Simulation summary

RPA+ on r2SCAN's orbitals predicts that diffusion of interstitial nitrogen in gallium arsenide (GaAs) (neutral, unpaired electrons: 1) (remark: The program warned of lost_moment) has a migration energy Em for 3D transport of 1.21 eV.

r2SCAN with HSE06 band edges predicts that a magnesium atom occupying a gallium lattice site (Mg_Ga) in lanthanum gallium nitride (La2GaN3) (C2/c) (remark: further charges may be stable) has a charge-state transition level (-/0) referenced to the VBM of 0.18 eV and a charge-state transition level (-/0) under the CBM of 2.45 eV.

HSE06 gives diffusion of interstitial hydrogen in rutile GeO2 (+1 charge state) (remark: this method missed its lab check) a migration energy along the [0 0 1] direction of 0.74 eV.

r2SCAN with HSE06 band edges predicts that a ruthenium vacancy (V_Ru) in Hf2RuPdBi2 intermetallic (I-42d) (defect formation energy minimized over growth conditions) has a defect formation enthalpy with the Fermi energy at midgap of 0.82 eV.

r2SCAN with HSE06 band edges predicts that a silicon self-interstitial (Si_i) in Ca4SiN4 (P21/c) (defect formation energy minimized over growth conditions) (remark: further charges may be stable) has a defect formation energy ΔHD,q (q = -2, EF = EV) of 8.37 eV.

r²SCAN predicts that the (110) surface of L12 Pt3Ag (Pm-3m) (terminated by a half layer of Pt, with PtAg beneath) has a Pt surface-atom displacement along the outward normal, referenced to the slab center of -0.29 Å.

r²SCAN predicts that the (100) surface of lutetium copper silicide (Lu3Cu4Si4) (Immm) (Lu3Cu4Si4-terminated, with Lu3Cu4Si4 beneath) has an isotropic part of the surface stress tensor (positive for tension) of 1.6 N/m.

r²SCAN predicts that the (100) surface of rubidium gallium chromium oxide (RbGaCr2O8) (C2/m) (O-terminated, with O beneath) has an O surface-atom displacement along the outward normal, referenced to the slab center of 0.18 Å.